Computed values

Q: What does r2SCAN, without spin-orbit coupling, at 300 K give for zinc manganese oxide (Zn35MnO36) (space group P3m1)?
A: The electron DOS mass is 0.13 mₑ and the hole DOS mass is 6.92 mₑ.

Q: What does r²SCAN give for ordered Mg0.2Cd0.8O (space group P3m1)?
A: The electron DOS mass is 0.16 mₑ, the hole DOS mass is 2.56 mₑ, the smallest splitting between the lowest and next conduction bands near the conduction band minimum is 0.45 eV, the m*e along the lightest axis is 0.15 mₑ, the largest principal value of the conduction-band effective mass tensor is 0.33 mₑ and the abs(Ec↑ − Ec↓) is 0.00 eV.

Q: What does r2SCAN+U+rVV10, without spin-orbit coupling, at 300 K give for monoclinic Mo3Gd2O12?
A: The electron DOS mass is 3.03 mₑ and the hole DOS mass is 10.21 mₑ.

Task: estimate the r2SCAN+U+rVV10, without spin-orbit coupling, at 300 K result for niobium molybdenum oxide (NbMoO4) (space group Cmmm).
Answer: electron DOS mass 1.06 mₑ and hole DOS mass 3.42 mₑ

Task: estimate the r2SCAN+rVV10 result for bismuth scandium sulfide (BiScS3) (space group Pnma).
Answer: electron DOS mass 0.44 mₑ, hole DOS mass 2.26 mₑ, smallest splitting between the lowest and next conduction bands near the conduction band minimum 0.39 eV, m*e along the lightest axis 0.27 mₑ, largest principal value of the conduction-band effective mass tensor 0.71 mₑ and abs(Ec↑ − Ec↓) 0.00 eV

Q: What does r2SCAN+rVV10 give for sodium silver antimonide (Na2AgSb) (space group Cmcm)?
A: The electron DOS mass is 0.55 mₑ, the hole DOS mass is 0.57 mₑ, the smallest splitting between the lowest and next conduction bands near the conduction band minimum is 0.01 eV, the m*e along the lightest axis is 0.24 mₑ, the largest principal value of the conduction-band effective mass tensor is 0.76 mₑ and the abs(Ec↑ − Ec↓) is 0.00 eV.

Task: estimate the r²SCAN result for ordered Mg0.125Zn0.875O (space group P3m1).
Answer: electron DOS mass 0.23 mₑ, hole DOS mass 3.23 mₑ, smallest splitting between the lowest and next conduction bands near the conduction band minimum 4.41 eV, m*e along the lightest axis 0.24 mₑ, largest principal value of the conduction-band effective mass tensor 0.24 mₑ and abs(Ec↑ − Ec↓) 0.00 eV

Task: estimate the r2SCAN+rVV10 result for yttrium copper telluride (YCuTe2) (space group P3m1).
Answer: electron DOS mass 1.59 mₑ, hole DOS mass 0.91 mₑ, smallest splitting between the lowest and next conduction bands near the conduction band minimum 1.67 eV, m*e along the lightest axis 0.44 mₑ, largest principal value of the conduction-band effective mass tensor 1.12 mₑ and abs(Ec↑ − Ec↓) 0.00 eV

Task: estimate the r2SCAN, without spin-orbit coupling, at 300 K result for In2Ba3O5F2 (space group I4/mmm).
Answer: electron DOS mass 0.41 mₑ and hole DOS mass 2.52 mₑ

Task: estimate the r2SCAN+rVV10 result for calcium bismuth tantalum oxide (CaBi2Ta2O9) (space group Cmc21).
Answer: electron DOS mass 1.43 mₑ, hole DOS mass 8.67 mₑ, smallest splitting between the lowest and next conduction bands near the conduction band minimum 0.03 eV, m*e along the lightest axis 0.51 mₑ, largest principal value of the conduction-band effective mass tensor 47.91 mₑ and abs(Ec↑ − Ec↓) 0.00 eV

Task: estimate the r2SCAN+rVV10 result for hexagonal CdTe.
Answer: electron DOS mass 0.10 mₑ, hole DOS mass 1.32 mₑ, smallest splitting between the lowest and next conduction bands near the conduction band minimum 0.70 eV, m*e along the lightest axis 0.09 mₑ, largest principal value of the conduction-band effective mass tensor 0.11 mₑ and abs(Ec↑ − Ec↓) 0.00 eV
In the lab, CdTe (zincblende, F-43m) shows an electron mass of 0.11 m_e (300 K).

Task: estimate the r²SCAN result for ilmenite-type LiAsO3 (space group R-3).
Answer: electron DOS mass 0.56 mₑ, hole DOS mass 14.58 mₑ, smallest splitting between the lowest and next conduction bands near the conduction band minimum 1.83 eV, m*e along the lightest axis 0.50 mₑ, largest principal value of the conduction-band effective mass tensor 0.77 mₑ and abs(Ec↑ − Ec↓) 0.00 eV